First-principles data

Calculations on an O atom (bonded to 2 In and 2 Zn at 1.96 to 2.16 Å) in low-density amorphous InGaZnO$_{4}$ (5.53 g/cm³) (defect-free, quenched sample 2) with HSE06 on r2SCAN geometries (remark: such values missed their lab check; a learned potential made the glass) yield a ¹⁷O NMR quadrupolar coupling parameter C_Q of 1.95 MHz.
Calculations on an O atom (bonded to 2 Ga and 1 Zn; 3.01 Å from the defect) at interstitial H (charge +1; as a hydroxyl; nearest metals Ga at 2.4 Å, Ga at 2.6 Å, In at 2.8 Å, Zn at 3.1 Å and In at 3.3 Å) in amorphous In-Ga-Zn oxide (In:Ga:Zn = 1:1:2) with r2SCAN (remark: such values missed their lab check; a learned potential made the glass) yield a ¹⁷O NMR quadrupolar coupling parameter C_Q of 4.01 MHz and a η (EFG) of 0.48.